Simulation summary

With r²SCAN+rVV10, we obtain for the reaction Zr-O + H2 → Zr-H + H-O of one molecule with one Zr-O bond in amorphous Zr2Al2O7 (at one 2.21 Å bond picked as typical, with the attacked Zr bonded to 7 O, and the leaving O to 2 Al and 1 Zr at angles of 97° and 139° to the bond, in the product) (remark: a learned potential made the glass; other bonds change too; the attacked bond doesn't fully break) a distance from the attacked Zr to the leaving O of 2.35 Å, a distance from the attacked Zr to the molecule's attacking H of 1.97 Å, a distance from the molecule's attacking H to the transferred H of 3.42 Å and a distance from the leaving O to the transferred H of 0.98 Å.